DFT results

| crystal | method | remark | result |
|---|---|---|---|
| trigonal Ag2BaS2(0001)/monoclinic As2Te3(001) interface | r²SCAN+rVV10 with HSE06 band edges | - | valence offset (film less substrate) -0.47 eV; conduction offset (film less substrate) 0.86 eV |
| tetragonal HgCdTe2(100) [zincblende (110)]/tetragonal Zn3P2(100) interface | r²SCAN+rVV10 with HSE06 band edges | - | valence offset (film less substrate) -0.33 eV; conduction offset (film less substrate) -1.07 eV |
| R-3m NaYS2(0001) on Fdd2 PtF4(110) | r²SCAN+rVV10 with HSE06 band edges | - | valence offset (film less substrate) 0.75 eV; conduction offset (film less substrate) 0.63 eV |
| C2/c Bi2Se3O10(11-1) on R-3m GeSb2Te4(0001) | r²SCAN+rVV10 with HSE06 band edges | - | valence offset (film less substrate) -3.49 eV |
| F-43m GaSb(100) on I-42d CuAlTe2(001), fit 2 | r²SCAN+rVV10 | not checked against measurements | valence offset (film less substrate) 0.11 eV; conduction offset (film less substrate) -1.16 eV |
| rhombohedral TlSbTe2(0001)/SiO2(101) (P41212) interface | r²SCAN+rVV10 with HSE06 band edges | - | valence offset (film less substrate) 4.65 eV |
| monoclinic La2Si2O7(011)/SiC(110) (F-43m) interface | r²SCAN+rVV10 with HSE06 band edges | - | valence offset (film less substrate) -1.09 eV; conduction offset (film less substrate) 3.63 eV |
| R-3m CaCN2(01-12) on I-42d CuInSe2(103) | r²SCAN+rVV10 with HSE06 band edges | - | valence offset (film less substrate) -1.72 eV; conduction offset (film less substrate) 2.39 eV |
| HfO2(010) (Pbca)/rhombohedral InBO3(10-11) interface | r²SCAN+rVV10 with HSE06 band edges | - | valence offset (film less substrate) 0.12 eV; conduction offset (film less substrate) 1.37 eV |
| trigonal SrSb2O6(10-11)/monoclinic Ta2O5(100) interface | r²SCAN+rVV10 with HSE06 band edges | - | valence offset (film less substrate) -0.73 eV; conduction offset (film less substrate) -0.56 eV |
| cubic GaAs(110)/cubic K2O(111) interface | r²SCAN+rVV10 with HSE06 band edges | - | valence offset (film less substrate) -0.47 eV; conduction offset (film less substrate) -2.38 eV |
| P42/mnm GeO2(110) on Pa-3 RuSe2(100) | r²SCAN+rVV10 with HSE06 band edges | - | valence offset (film less substrate) -1.66 eV; conduction offset (film less substrate) 0.86 eV |
| rhombohedral RbSmS2(0001)/orthorhombic TaVO5(010) interface | r²SCAN+rVV10 with HSE06 band edges | 4f levels left out | valence offset (film less substrate) 3.17 eV; conduction offset (film less substrate) 2.77 eV |
| Fm-3m RbF(100) on Pmc21 InGaN2(100) [wurtzite (11-20)] | r²SCAN+rVV10 with HSE06 band edges | - | valence offset (film less substrate) -4.67 eV; conduction offset (film less substrate) 1.48 eV |
| tetragonal Ba2OTe(001)/orthorhombic SrCO3(101) interface | r²SCAN+rVV10 with HSE06 band edges | - | valence offset (film less substrate) 2.86 eV; conduction offset (film less substrate) -1.12 eV |
| P-4m2 HgCdTe2(112) [zincblende (110)] on P-4m2 InGaSb2(112) [zincblende (110)], fit 4 | r²SCAN+rVV10 with dielectric-dependent hybrid r²SCAN band edges | not checked against measurements | valence offset (film less substrate) -0.54 eV; conduction offset (film less substrate) -0.10 eV |